With rev-vdW-DF2//r²SCAN+rVV10, we obtain for the etch step (*Si)2(*SiH)GeH + H(g) → (*Si)2GeH2 + *SiH• (H• breaking the Ge-Si dimer bond, from the Ge side) on Si₀.₅Ge₀.₅(100)(2×1) with one H per dimer atom (Ge site, starting bonds (Å): H 1.54, Si 2.40, Si 2.41, Si 2.44, cell 1.22 nm²) (remark: not checked against measurements; one random arrangement of the alloy) a ΔE_rxn (separated reactants → product) of -1.20 eV.
With optB88-vdW//r²SCAN+rVV10, we obtain for the reaction [C6H5N]H* + HfCp2Cl2 → [C6H5N]Hf(C5H5)2Cl* + HCl (HfCp2Cl2 = dichlorobis(cyclopentadienyl)hafnium) at a full inhibitor layer of aniline (bound by aniline → C6H6N* + ½ H2; 2.0 per nm²) on clean W(110) surface (1.48 nm² of surface per supercell) (remark: not checked against measurements) a ΔE_rxn (separated reactants → adsorbed products) of -0.27 eV and a ΔE, separated reactants → separated products of 0.06 eV.
Calculations on the reaction H2* → 2 H* on Si-terminated ZrSi2(021) (axes c < a < b) with r²SCAN+rVV10//rev-vdW-DF2 (remark: not checked against measurements) yield a reaction energy at infinite separation of the adsorbed species of -1.15 eV.
Calculations on the reaction O-H* + BuCHCH2 → O-(BuCHCH2·H)* (BuCHCH2 = 1-hexene) on amorphous HfO₂ film surface with an areal OH density of 6.7/nm² (1.19 nm² of surface per supercell) with r²SCAN+rVV10 (remark: not checked against measurements; includes a surface proton's move; one patch of a glass that a learned potential made) yield a reaction energy from the separated reactants to the adsorbed products, with the surface annealed of -0.75 eV.
Calculations on CHCHN* → CCHN* + H* on Al/Ni-terminated NiAl(110) with RPBE//rev-vdW-DF2 (remark: not checked against measurements) yield a reaction energy at infinite separation of the adsorbed species of 0.60 eV.
With r²SCAN+rVV10//rev-vdW-DF2, we obtain for the reaction Al(C2H5)2(acac)* → Al(C2H5)(acac)* + C2H5* on Al/Sc-terminated Al3Sc(111) (acac: acetylacetonate) (remark: this method puts whole depositions too far uphill) a reaction energy at infinite separation of the adsorbed species of -0.27 eV.
With r²SCAN+rVV10//rev-vdW-DF2, we obtain for the CH₂CHCCHCHCHC + O → CHCHCCHCHCHC + OH reaction with all species adsorbed on Rh(111) (remark: not checked against measurements; the slab's lower magnetic state isn't used) a reaction energy at infinite separation of the adsorbed species of 0.08 eV.
Calculations on the etch step Br2(g) → Br (near the surface, with no covalent bond to it) + Br (on its neighbour Si), with none of the surface's bonds parted, where Br isn't free, but shares its unpaired electron with Br, 2.9 Å away (the first reaction of Br2 near the Si-Si back bond of (*Si)2(*SiBr)SiBr) on Br-terminated Si(100)-(2×1), one Br per dimer atom (periodic surface cell, 1.18 nm² in area) with HSE06-D3(BJ)//r²SCAN+rVV10 (remark: not checked against measurements; a structure isn't fully relaxed) yield a ΔE_rxn (separated reactants → product) of 1.36 eV.
With optB88-vdW//rev-vdW-DF2, we obtain for CH₃CHNCH₃(ads) → CH₃CNCH₃(ads) + H(ads) on the Ru(101̄1) surface (remark: not checked against measurements) a reaction energy at infinite separation of the adsorbed species of -0.65 eV.
With RPBE//rev-vdW-DF2, we obtain for the reaction TaN* → Ta* + N* on N-terminated ε-TaN(10-11) (remark: this method puts whole depositions too far uphill) a reaction energy at infinite separation of the adsorbed species of 1.32 eV.
Calculations on the etch step (*Ge)GeCl3 + HCl(g) → *GeH + GeCl4(g) (HCl breaking the last Ge-Ge back bond; once the site has reacted with 2 HCl) on Ge(111), with one Cl on each top Ge atom (1.25 nm² cell) with r²SCAN+rVV10 (remark: not checked against measurements; includes the strain of a crowded layer; other bonds change too) yield an E_rxn, isolated reactants to isolated products of -1.34 eV, a reaction energy from the separated reactants to the adsorbed products, before desorption of -1.80 eV and a desorption energy of the gaseous reaction product of 0.46 eV.
Calculations on NH₂NH(ads) → NHNH(ads) + H(ads) on the Ir(211) surface with r²SCAN+rVV10//rev-vdW-DF2 (remark: not checked against measurements) yield a reaction energy at infinite separation of the adsorbed species of -0.63 eV.
Calculations on the etch step *MoO2 + *Cl → MoO2Cl(g) (the Mo is an adatom, and takes Cl from the terrace) on Mo(110) with 0.9 Cl/nm² on the terrace (periodic surface cell, 1.12 nm² in area) with r²SCAN+rVV10 (remark: not checked against measurements) yield a reaction energy to the adsorbed products, before desorption of 0.76 eV and a reaction energy to the adsorbed product in its most stable configuration found of 0.53 eV.
With r²SCAN+rVV10, we obtain for the reaction Si-Si + HCl → Si-Cl + H-Si of one molecule with one Si-Si bond in amorphous hydrogenated silicon carbide (a-SiC:H) containing 42 at.% hydrogen (Si₄₀C₄₄H₆₀ model) (single representative site, bond length 2.39 Å, nearest neighbors 1 H, 2 C and 1 Si for the attacked Si and 2 C and 2 Si for the leaving Si, whose other bonds lie at 95°, 115° and 130° to the breaking bond) (remark: this method missed its lab check on reaction energies; the glass is a bond-switching model) a Δ_rE relative to the infinitely separated molecule and glass, negative if exoergic of 0.32 eV.
Calculations on the reaction Si-N + CH3OH → Si-OCH3 + H-N of one molecule with one Si-N bond in amorphous hydrogenated silicon nitride (SiN:H) with 20 atomic percent hydrogen (simulation cell Si₄₄N₆₂H₂₆) (mean of representative bonds, n = 3) with r²SCAN+rVV10 (remark: this method missed its lab check on reaction energies; the glass is a bond-switching model; many such bonds gave no path; at some sites the attacked bond doesn't fully break; at some sites it includes a lasting rearrangement of the glass) yield a Δ_rE relative to the infinitely separated molecule and glass, negative if exoergic of 2.08 eV.
Calculations on the reaction Hacac → acac* + H* (by O-H scission; Hacac = acetylacetone (enol)) on Cu₂O(100) surface bearing 5.6 bridging OH groups per nm², representing the native oxide of copper (1.43 nm² of surface per supercell) with optB88-vdW//r²SCAN+rVV10 (remark: not checked against measurements) yield a reaction energy from the separated reactants to the adsorbed products, with the surface annealed of -0.91 eV.
Calculations on the reaction O-H* + Mo(MeCp)(CO)2(NO) → O-Mo(CO)2(NO)* + MeCpH (Mo(MeCp)(CO)2(NO) = dicarbonyl(methylcyclopentadienyl)(nitrosyl)molybdenum) at a full inhibitor layer of bis(dimethylamino)dimethylsilane (bound by SiMe2(NMe2)2 + H* → SiC4H12N* + C2H7N; 1.8 per nm²) on amorphous Al₂O₃ film surface with an areal OH density of 7.2/nm² (1.11 nm² of surface per supercell) with HSE06-D3(BJ)//r²SCAN+rVV10 (remark: not checked against measurements; one patch of a glass that a learned potential made; the slab has a lower form) yield a ΔE_rxn (separated reactants → adsorbed products) of 1.67 eV and a ΔE, separated reactants → separated products of 0.98 eV.
With r²SCAN+rVV10, we obtain for the reaction Si-N + H2O → Si-OH + H-N of one molecule with one Si-N bond in amorphous SiBCN (hydrogen content 8 at.%, cell composition Si₂₈B₂₄N₅₄C₈H₁₀) (lowest value found among bonds of this type) (remark: this method missed its lab check on reaction energies; the glass is a bond-switching model; this glass's gap and easiest reactions may be those of defects) a Δ_rE relative to the infinitely separated molecule and glass, negative if exoergic of -3.25 eV.
With r²SCAN+rVV10//rev-vdW-DF2, we obtain for the reaction cyclo[CH2CH2CH2CH2CH]* → cyclo[CH2CH2CH2CHCH]* + H* on Ni-terminated δ-Ni2Si(100) (axes b < a < c) (remark: not checked against measurements) a reaction energy at infinite separation of the adsorbed species of -0.29 eV.
Calculations on the reaction CH₃NH* → CH₃* + NH* on Si-terminated IrSi(011) (axes b < a < c) with rev-vdW-DF2 (remark: not checked against measurements) yield a reaction energy at infinite separation of the adsorbed species of 0.33 eV.
With HSE06-D3(BJ)//r²SCAN+rVV10, we obtain for the reaction O-H* + HfI4 → O-HfI3* + HI on amorphous SiO₂ film surface with an areal OH density of 4.1/nm² (1.45 nm² of surface per supercell) (remark: not checked against measurements; one patch of a glass that a learned potential made; the slab has a lower form) a ΔE_rxn (separated reactants → adsorbed products) of -1.08 eV, a ΔE, separated reactants → separated products of -0.67 eV and a reaction energy for desorption of the gaseous product of 0.41 eV.
Calculations on the reaction AlCl3F* → AlCl3* + F* on Al/Ir-terminated IrAl(110) with rev-vdW-DF2 (remark: this method puts whole depositions too far uphill) yield a reaction energy at infinite separation of the adsorbed species of 0.30 eV.
Calculations on the reaction N-H* + MoCp2H2 → N-MoH2(C5H5)* + CpH (MoCp2H2 = bis(cyclopentadienyl)dihydridomolybdenum) on AlN(0001) fully covered by NH₂ and NH₃ in a 3:1 ratio, one per top Al site (1.00 nm² of surface per supercell) with rev-vdW-DF2//r²SCAN+rVV10 (remark: not checked against measurements; other bonds change too; the polar slab has an unscreened field) yield a ΔE, separated reactants → separated products of 1.05 eV.
Calculations on the surface reaction SiH₂OC(CH₃)(CHC(CH₃)(O))(ads) → acac(ads) + SiH₂(ads) on CoSi₂(111) with Si termination (acac: acetylacetonate) with r²SCAN+rVV10//rev-vdW-DF2 (remark: not checked against measurements) yield a reaction energy at infinite separation of the adsorbed species of 0.44 eV.
With rev-vdW-DF2, we obtain for the reaction Ti(N(CH3)2)2Cl* → Ti(N(CH3)2)2* + Cl* on Al-terminated Al3Ti(110) (remark: this method puts whole depositions too far uphill) a reaction energy at infinite separation of the adsorbed species of 0.43 eV.
Calculations on H₂O(ad) + O(ad) → 2 OH(ad) on Al₃Ta(110) (Al termination) with optB88-vdW//rev-vdW-DF2 (remark: not checked against measurements) yield a reaction energy at infinite separation of the adsorbed species of -0.81 eV.
With r²SCAN+rVV10, we obtain for the reaction O-H* + MoO2Cl2 → O-MoO2Cl* + HCl at a full inhibitor layer of butanethiol (bound by BuSH + OH* → C4H9S* + H2O; 2.7 per nm²) on amorphous TiO₂ film surface with an areal OH density of 4.1/nm² (1.46 nm² of surface per supercell) (remark: not checked against measurements; one patch of a glass that a learned potential made) a ΔE_rxn (separated reactants → adsorbed products) of -0.61 eV.
Calculations on the surface step AlH₃F* + RuF₄* → RuHF₄* + AlH₂F* on the aluminum-terminated (100) face of RuAl with RPBE//rev-vdW-DF2 (remark: this method puts whole depositions too far uphill) yield a reaction energy at infinite separation of the adsorbed species of 0.79 eV.
With RPBE//rev-vdW-DF2, we obtain for CH₃CH₂CH₂* → CH₃CH₂CH* + H* on Ru/Si-terminated RuSi(110) with the CsCl structure (remark: not checked against measurements) a reaction energy at infinite separation of the adsorbed species of 0.54 eV.
Calculations on CHCHCC* ⟶ CCHCC* + H* at the Si-terminated (011) facet of PtSi (lattice constants b < a < c) with optB88-vdW//rev-vdW-DF2 (remark: not checked against measurements) yield a reaction energy at infinite separation of the adsorbed species of 0.75 eV.
With optB88-vdW//rev-vdW-DF2, we obtain for the reaction Al(C2H5)(Cp)* → Al(C2H5)* + (Cp)* on Al/Rh-terminated RhAl(110) (remark: this method puts whole depositions too far uphill) a reaction energy at infinite separation of the adsorbed species of -0.03 eV.
With RPBE//r²SCAN+rVV10, we obtain for the reaction Al (second layer) + Si (top layer) → Al (top layer) + Si (second layer) (direct exchange between the top two layers; the two bonded atoms swap places directly, with no adatom or vacancy to help) on clean Si(001)-(2×1) under +1.5% biaxial strain (slab model with a 2.44 nm² lateral cell) (remark: not checked against measurements; a bare dimer is flat rather than buckled in some state; on this stretched face a flat dimer may be lower) a reaction energy of -0.36 eV and a reaction energy to the product, at the best site found of -0.51 eV.